Computed values

Crystal, Symmetry, Functional, Result
zinc-blende AlP, F-43m, LDA, directionally averaged hole effective mass (harmonic mean) 0.346 m₀
Nb2WCN2, P3m1, PBE, cell volume per atom 10.8 Å³ per atom
KSnP, "P63mc, no. 186", PET-OMAD-S+D3(BJ) (machine-learned potential), compression modulus 34 GPa
Ni3Sc2S2, "R-3m, no. 166", LDA, formation enthalpy -0.97 eV atom⁻¹